Simulation summary

When LaNi4Al3 (R-3m) is calculated with OFR2 (remark: doubtful: it includes the strain energy of another functional's geometry), the ΔEf is -0.6 eV/atom. When Ag2LiSbTe4 (I-42m) is calculated with DFT-PBEsol, the ΔEf is -0.1 eV/atom. When Sn4Zn4Te3Se5 (Cmm2) (ordered, space group Cmm2, 58% unlike pairs) is calculated with hybrid DFT (HSE06) (remark: doubtful: it includes the strain energy of another functional's geometry), the ΔEf is -0.4 eV/atom. We ran DFT-PBEsol on Mg3Ag2P2Te (P4/mmm) and found that its ΔEf is -0.3 eV/atom. We ran vdW-DF-cx on wurtzite HgS and found that its ΔEf is -0.4 eV/atom. As measured, HgS (phase not stated) has a formation enthalpy of -58.2 kJ/mol (298 K). We ran r²SCAN+rVV10 on Ag4In3 (I4/mmm) (remark: doubtful: it includes the strain energy of another functional's geometry) and found that its ΔEf is 0.0 eV/atom. When AlPS2 (P2/c) is calculated with PET-OMAD-S (machine-learned potential), the ΔEf is -0.4 eV/atom. We ran DFT (LDA) on Cs2LiScCl6 (Fm-3m) (remark: doubtful: it includes the strain energy of another functional's geometry) and found that its ΔEf is -2.3 eV/atom.